DFT results

[TM] B2 cobalt aluminide (space group Pm-3m), under +1.2% shear between [110] and [001]: calculated Eg = 0.00 eV; vs experiment: unstrained CoAl (Pm-3m): band gap = 0 eV (metallic, no gap)
[HSE06 hybrid DFT] KNa2PS4 (space group I-42m): calculated Eg = 3.76 eV
[TPSS] LaYAgCu (space group P4mm): calculated Eg = 0.00 eV
[HSE06 hybrid DFT] GaIn2P3 (space group P3m1): calculated Eg = 1.38 eV